DFT results

crystal & system & theory & remark & ¹¹⁵In quadrupolar coupling constant C_Q [MHz] & EFG tensor asymmetry \\
\hline
In2O3 in the amorphous state & In atom (bonded to 5 O; 3.75 Å from the defect) at an O vacancy holding one H (charge +1; as H on metal; the missing O was bonded to 4 In; nearest metals In at 2.0 Å, In at 2.1 Å, In at 2.2 Å, In at 2.9 Å and In at 3.5 Å) & r2SCAN & such values missed their lab check, which had only other elements; a learned potential made the glass & 110 & 0.50 \\